According to MACE-MPA-0 (machine-learned potential), La2OsRu2Ni (space group C2/m) has a volume of 19 Å³ per atom.